HSE06 run on (110)-oriented Hf₂Nb₂CN₃ surface in P2/m, 13.3 Å film finished: work function = 3.6 eV